{"formula": "amorphous Al2O3 with 7.2 OH per 100 Å² of surface", "case": "(dimethylamino)dimethyl(3,3,3-trifluoropropyl)silane adsorbed, 1.11 nm² of surface per supercell", "xc": "r2SCAN+rVV10", "remark": "one patch of a glass that a learned potential made; the slab has a lower form", "Δμ per cell on adsorption (positive for positive end outward) [e Å]": 0.54, "ZPE correction to E_ads [eV]": 0.13, "entropy of adsorption in the harmonic approximation at 250 °C and 1 bar [J/(mol K)]": -249}
{"formula": "amorphous Si3N4 with surface densities of 4.3 NH2 and 4.3 NH per nm²", "case": "benzenethiol adsorbed, 1.16 nm² of surface per supercell", "xc": "r2SCAN+rVV10", "remark": "one patch of a glass that a learned potential made; the slab has a lower form", "Δμ per cell on adsorption (positive for positive end outward) [e Å]": -0.35, "ZPE correction to E_ads [eV]": 0.03, "entropy of adsorption in the harmonic approximation at 250 °C and 1 bar [J/(mol K)]": -174}
{"formula": "bare Ru(0001)", "case": "NH3 adsorbed on a full inhibitor layer of bis(dimethylamino)dimethylsilane (bound by SiMe2(NMe2)2 → SiC6H17N2* + ½ H2; 1.9 per nm²), 1.57 nm² cell", "xc": "r2SCAN+rVV10", "remark": "the reference surface relaxed to a lower form", "Δμ per cell on adsorption (positive for positive end outward) [e Å]": 0.17, "work function change ΔΦ on adsorption [eV]": -0.20, "ZPE correction to E_ads [eV]": 0.11, "entropy of adsorption in the harmonic approximation at 250 °C and 1 bar [J/(mol K)]": -149}
{"formula": "pristine W(110)", "case": "benzotriazole adsorbed, 1.13 nm² of surface per supercell", "xc": "r2SCAN+rVV10", "Δμ per cell on adsorption (positive for positive end outward) [e Å]": 0.66, "work function change ΔΦ on adsorption [eV]": -1.06, "ZPE correction to E_ads [eV]": -0.12, "entropy of adsorption in the harmonic approximation at 250 °C and 1 bar [J/(mol K)]": -224}
{"formula": "Si(100)-2×1:Cl, with a single Cl on every dimer atom", "case": "SiHCl3 adsorbed, 1.18 nm² of surface per supercell", "xc": "r2SCAN+rVV10", "Δμ per cell on adsorption (positive for positive end outward) [e Å]": 0.12, "ZPE correction to E_ads [eV]": 0.01, "entropy of adsorption in the harmonic approximation at 250 °C and 1 bar [J/(mol K)]": -148}
{"formula": "amorphous HfO2 with 6.7 OH per nm²", "case": "H2O adsorbed on a full inhibitor layer of aniline (bound by aniline + OH* → C6H6N* + H2O; 4.2 per nm²), 1.19 nm² cell", "xc": "r2SCAN+rVV10", "remark": "one patch of a glass that a learned potential made", "Δμ per cell on adsorption (positive for positive end outward) [e Å]": 0.19, "ZPE correction to E_ads [eV]": 0.10}
{"formula": "Cu2O(100) with 5.6 bridging OH per nm² (a model of copper's native oxide)", "case": "tetrakis(dimethylamido)zirconium adsorbed, 1.43 nm² cell", "xc": "r2SCAN+rVV10", "remark": "includes a rearrangement of the surface", "Δμ per cell on adsorption (positive for positive end outward) [e Å]": 0.21, "ZPE correction to E_ads [eV]": 0.12, "entropy of adsorption in the harmonic approximation at 250 °C and 1 bar [J/(mol K)]": -292}
{"formula": "amorphous MoO3 with 4.1 OH per nm² (a model of molybdenum's native oxide), carrying the product of Mo(CO)6 → Mo(CO)5* + CO", "case": "H2 adsorbed, 1.46 nm² of surface per supercell", "xc": "r2SCAN+rVV10", "remark": "one patch of a glass that a learned potential made; the precursor's own reaction is doubtful", "Δμ per cell on adsorption (positive for positive end outward) [e Å]": 0.01, "ZPE correction to E_ads [eV]": 0.07, "entropy of adsorption in the harmonic approximation at 250 °C and 1 bar [J/(mol K)]": -83}
{"formula": "model SiOCH: methylated a-SiO2, 2.8 Si-CH3 nm⁻², 1.4 OH nm⁻²", "case": "bis(ethylbenzene)molybdenum adsorbed, 1.45 nm² of surface per supercell", "xc": "r2SCAN+rVV10", "remark": "one patch of a glass that a learned potential made; the slab may have a lower form", "Δμ per cell on adsorption (positive for positive end outward) [e Å]": 0.25, "ZPE correction to E_ads [eV]": 0.05, "entropy of adsorption in the harmonic approximation at 250 °C and 1 bar [J/(mol K)]": -199}
{"formula": "amorphous Ta2O5 with 4.7 OH per 100 Å² of surface", "case": "H2O adsorbed on a full inhibitor layer of butanethiol (bound by BuSH + OH* → C4H9S* + H2O; 3.1 per nm²), 1.27 nm² of surface per supercell", "xc": "r2SCAN+rVV10", "remark": "one patch of a glass that a learned potential made; the slab has a lower form", "Δμ per cell on adsorption (positive for positive end outward) [e Å]": -0.04, "ZPE correction to E_ads [eV]": 0.09, "entropy of adsorption in the harmonic approximation at 250 °C and 1 bar [J/(mol K)]": -157}
{"formula": "OH-terminated 4H-SiC(0001) (one OH per surface Si atom)", "case": "butanethiol adsorbed, 0.98 nm² of surface per supercell", "xc": "r2SCAN+rVV10", "remark": "on the hexagonally stacked one of this polytype's two terraces", "Δμ per cell on adsorption (positive for positive end outward) [e Å]": -0.06, "ZPE correction to E_ads [eV]": 0.04, "entropy of adsorption in the harmonic approximation at 250 °C and 1 bar [J/(mol K)]": -171}
{"formula": "pristine Co(0001)", "case": "tricarbonyl(2,3-dimethylbutadiene)ruthenium adsorbed, 0.84 nm² of surface per supercell", "xc": "r2SCAN+rVV10", "Δμ per cell on adsorption (positive for positive end outward) [e Å]": 0.55, "work function change ΔΦ on adsorption [eV]": -1.18, "ZPE correction to E_ads [eV]": -0.06, "entropy of adsorption in the harmonic approximation at 250 °C and 1 bar [J/(mol K)]": -232}
{"formula": "hydroxylated m-ZrO2(-111), bridging OH coverage 4.5 nm⁻²", "case": "H2O adsorbed on a full inhibitor layer of 3-hexyne (bound by hexyne + H* → C6H11*; 3.0 per nm²), 1.33 nm² of surface per supercell", "xc": "r2SCAN+rVV10", "Δμ per cell on adsorption (positive for positive end outward) [e Å]": -0.03, "ZPE correction to E_ads [eV]": 0.12, "entropy of adsorption in the harmonic approximation at 250 °C and 1 bar [J/(mol K)]": -160}
{"formula": "pristine Cu(111)", "case": "methanethiol adsorbed, 0.88 nm² of surface per supercell", "xc": "r2SCAN+rVV10", "Δμ per cell on adsorption (positive for positive end outward) [e Å]": 0.48, "work function change ΔΦ on adsorption [eV]": -0.98, "ZPE correction to E_ads [eV]": 0.03, "entropy of adsorption in the harmonic approximation at 250 °C and 1 bar [J/(mol K)]": -146}
{"formula": "model native oxide of W: a-WO3, 4.1 OH nm⁻²", "case": "tetrakis(dimethylamido)hafnium adsorbed, 1.46 nm² of surface per supercell", "xc": "r2SCAN+rVV10", "remark": "one patch of a glass that a learned potential made", "Δμ per cell on adsorption (positive for positive end outward) [e Å]": 0.80, "ZPE correction to E_ads [eV]": 0.13, "entropy of adsorption in the harmonic approximation at 250 °C and 1 bar [J/(mol K)]": -264}
{"formula": "bare TiN(100) slab", "case": "bis(ethylcyclopentadienyl)ruthenium adsorbed, 1.16 nm² of surface per supercell", "xc": "r2SCAN+rVV10", "remark": "its electronic state is in doubt", "Δμ per cell on adsorption (positive for positive end outward) [e Å]": 0.23, "work function change ΔΦ on adsorption [eV]": -0.38, "ZPE correction to E_ads [eV]": 0.00, "entropy of adsorption in the harmonic approximation at 250 °C and 1 bar [J/(mol K)]": -191}
{"formula": "AlN(0001), with NH2 on three in four of the top Al atoms and NH3 on the rest, carrying the product of N-H* + MoF6 → N-MoF5* + HF", "case": "H2 adsorbed, 1.00 nm² cell", "xc": "r2SCAN+rVV10", "remark": "the polar slab has an unscreened field; the precursor's own reaction is doubtful; the reference surface relaxed to a lower form", "Δμ per cell on adsorption (positive for positive end outward) [e Å]": 0.03, "ZPE correction to E_ads [eV]": 0.06, "entropy of adsorption in the harmonic approximation at 250 °C and 1 bar [J/(mol K)]": -78}
{"formula": "bare NiAl(110)", "case": "MoCl5 adsorbed, 0.92 nm² cell", "xc": "r2SCAN+rVV10", "Δμ per cell on adsorption (positive for positive end outward) [e Å]": -0.61, "work function change ΔΦ on adsorption [eV]": 1.19, "ZPE correction to E_ads [eV]": 0.01, "entropy of adsorption in the harmonic approximation at 250 °C and 1 bar [J/(mol K)]": -189}
{"formula": "pristine Ir(111)", "case": "(dimethylamino)trimethylsilane adsorbed, 1.02 nm² of surface per supercell", "xc": "r2SCAN+rVV10", "Δμ per cell on adsorption (positive for positive end outward) [e Å]": 0.91, "work function change ΔΦ on adsorption [eV]": -1.63, "ZPE correction to E_ads [eV]": 0.01, "entropy of adsorption in the harmonic approximation at 250 °C and 1 bar [J/(mol K)]": -205}
{"formula": "pristine Mo(110)", "case": "benzaldehyde adsorbed, 1.12 nm² of surface per supercell", "xc": "r2SCAN+rVV10", "Δμ per cell on adsorption (positive for positive end outward) [e Å]": 0.35, "work function change ΔΦ on adsorption [eV]": -0.62, "ZPE correction to E_ads [eV]": -0.11, "entropy of adsorption in the harmonic approximation at 250 °C and 1 bar [J/(mol K)]": -222}
{"formula": "amorphous InGaZnO4 with 6.9 OH per 100 Å² of surface", "case": "(dimethylamino)trimethylsilane adsorbed, 1.16 nm² of surface per supercell", "xc": "r2SCAN+rVV10", "remark": "one patch of a glass that a learned potential made; the slab has a lower form", "Δμ per cell on adsorption (positive for positive end outward) [e Å]": 0.18, "ZPE correction to E_ads [eV]": 0.06, "entropy of adsorption in the harmonic approximation at 250 °C and 1 bar [J/(mol K)]": -214}
{"formula": "2×1 reconstruction of the Si0.5Ge0.5 (100) surface terminated with one chlorine per dimerized atom", "case": "B2H6 adsorbed, 1.22 nm² of surface per supercell", "xc": "r2SCAN+rVV10", "remark": "one random arrangement of the alloy", "Δμ per cell on adsorption (positive for positive end outward) [e Å]": 0.01, "ZPE correction to E_ads [eV]": 0.02, "entropy of adsorption in the harmonic approximation at 250 °C and 1 bar [J/(mol K)]": -108}